{"compound": "Mn2FeCo", "space_group": "I4/mmm", "system": "(100) surface, 3.4 Å film", "method": "DFT-HSE06", "calculated band gap [eV]": 0.00}
{"compound": "SrCa₂Au", "space_group": "P4mm", "method": "HSE12s+SOC", "calculated band gap [eV]": 0.00}
{"compound": "Ca2Ru4B2SnSi3", "space_group": "I4mm", "method": "DFT-HSE06", "calculated band gap [eV]": 0.00}
{"compound": "MgRuO3", "space_group": "P6322", "method": "PBEsol+DMFT", "calculated band gap [eV]": 0.00}
{"compound": "WHg₂TlF₆", "space_group": "Immm", "method": "DFT-HSE06", "calculated band gap [eV]": 0.00}
{"compound": "Mn₃Pd₇", "space_group": "C2/m", "method": "DFT-HSE06", "remark": "not the ground state", "calculated band gap [eV]": 0.00}
{"compound": "MgMnZn₆", "space_group": "Amm2", "method": "DFT-HSE06", "calculated band gap [eV]": 0.00}
{"compound": "LaRh4Ge2", "space_group": "P42/mnm", "system": "(001) surface, 9.7 Å film", "method": "r²SCAN+SOC", "calculated band gap [eV]": 0.00}
{"compound": "AlNbC₂", "space_group": "R3̄m", "method": "DFT (LDA)", "calculated band gap [eV]": 0.00}
{"compound": "(010) RbBeCl₃ surface", "space_group": "Cmc2₁", "system": "13.7-Å-thick slab", "method": "DFT-r2SCAN", "calculated band gap [eV]": 6.01}
{"compound": "Co₂Cu₂In₂BiSb", "space_group": "Pm", "method": "DFT-PBEsol", "calculated band gap [eV]": 0.00}
{"compound": "ZrAuGa", "space_group": "P63mc", "system": "(11-20) surface, 6.5 Å film", "method": "DFT-HSE06", "calculated band gap [eV]": 0.00}
{"compound": "(010) CsMgTlTe₂ surface", "space_group": "C2/m", "system": "7.0-Å-thick slab", "method": "DFT-HSE06", "calculated band gap [eV]": 2.35}
{"compound": "TiNi₂Al₅", "space_group": "I4/mmm", "method": "DFT-HSE06", "calculated band gap [eV]": 0.00}
{"compound": "(112̄0) Sc₄IrCoNi₂ surface", "space_group": "R3̄m", "system": "4.4-Å-thick slab", "method": "DFT-PBEsol", "calculated band gap [eV]": 0.00}
{"compound": "(112̄0) BeZnS₂ surface", "space_group": "Cm", "system": "5.4-Å-thick slab", "method": "WC", "calculated band gap [eV]": 2.68}